monoclinic Sn$_{5}$Si$_{7}$ (Cm), (001) biaxial strain, ε = -1% / GFN1-xTB (tight binding) / strain energy 1.829 meV/atom / ⟨σ$_{∥}$⟩ (tension positive) -1.035 GPa
monoclinic GaAlO$_{3}$, (001) plane strained biaxially by -3%, remaining dimensions unchanged / PET-MAD-S 1.6 (machine-learned potential) / strain energy 26.87 meV/atom / ⟨σ$_{∥}$⟩ (tension positive) -15.29 GPa
WS$_{2}$, 2D form, +2% in-plane uniaxial strain perpendicular to the shortest lattice vector / PBE / strain energy 5.026 meV/atom / in-plane uniaxial stress (+ tensile, − compressive) 2.704 N/m
monoclinic Ni$_{3}$GeSi$_{2}$ (P2$_{1}$/m), (001) biaxial strain, ε = -1% / PET-OMat-S (machine-learned potential) / strain energy 1.887 meV/atom / ⟨σ$_{∥}$⟩ (tension positive) -2.489 GPa
cubic RbAlO$_{2}$ (Fd$\bar{3}$m), (111) biaxial strain, ε = +1.6% / PBEsol / strain energy 5.285 meV/atom / ⟨σ$_{∥}$⟩ (tension positive) 3.307 GPa
orthorhombic In$_{4}$TeSe$_{2}$S (Fmm2), (001) biaxial strain, ε = -1.5% / LDA / strain energy 2.863 meV/atom / ⟨σ$_{∥}$⟩ (tension positive) -1.178 GPa
La2AuZn (P4/mmm), +2.4% biaxial strain in the (001) plane, other dimensions held / PET-OMat-S (machine-learned potential) / strain energy 11.54 meV/atom / ⟨σ$_{∥}$⟩ (tension positive) 2.738 GPa
monoclinic Pt$_{5}$NiGe$_{2}$Si$_{2}$ (Cm), (001) plane strained biaxially by -3%, remaining dimensions unchanged / PBE (remark: doubtful: it includes the strain energy of another functional's geometry) / strain energy 111.3 meV/atom
cubic Cs$_{2}$AgYCl$_{6}$ (Fm$\bar{3}$m), (001) biaxial strain, ε = +1% / SevenNet-l3i5 (machine-learned potential) / strain energy 0.525 meV/atom / ⟨σ$_{∥}$⟩ (tension positive) 0.250 GPa
Cd$_{2}$ZnCl$_{6}$, 2D form, under an in-plane biaxial strain of +3.6% / PBE+D3 / strain energy 14.82 meV/atom / mean in-plane stress (σ$_{xx}$ + σ$_{yy}$)/2 (negative in compression) 1.538 N/m
cubic TiAs (Fm$\bar{3}$m), (001) biaxial strain, ε = -1.5% / PET-OMat-S (machine-learned potential) / strain energy 7.520 meV/atom / ⟨σ$_{∥}$⟩ (tension positive) -4.772 GPa
CuAu-type In$_{0.5}$Ga$_{0.5}$As, (001) biaxial strain, ε = +0.8% / CHGNet 0.3.0 (machine-learned potential) / strain energy 0.261 meV/atom / ⟨σ$_{∥}$⟩ (tension positive) 0.197 GPa
cubic ZnS, (111) biaxial strain, ε = +1% / WC / strain energy 1.951 meV/atom / ⟨σ$_{∥}$⟩ (tension positive) 1.587 GPa
monoclinic Y$_{3}$Sc$_{2}$InN$_{6}$ (Cm), under +1.5% shear between [100] and [010] / PBEsol / strain energy 0.966 meV/atom / τ 1.582 GPa
rhombohedral Zn$_{2}$SnGeO$_{6}$ (R3), (0001) biaxial strain, ε = -2% / PBE / strain energy 10.77 meV/atom / ⟨σ$_{∥}$⟩ (tension positive) -7.762 GPa
InGaZnO4 (R3m), +0.8% biaxial strain in the (0001) plane / PBE / strain energy 1.166 meV/atom / ⟨σ$_{∥}$⟩ (tension positive) 1.914 GPa